Crystal & Symmetry & Case & Functional & Ionization energy (IE) calculated with a semilocal XC functional [eV] & Semi-local DFT electron affinity (EA) [eV] \\
\hline
orthorhombic AlGe$_2$VO$_8$ & Cmmm & (0 1 0) surface plane & r2SCAN+rVV10 & 7.64 & 6.56 \\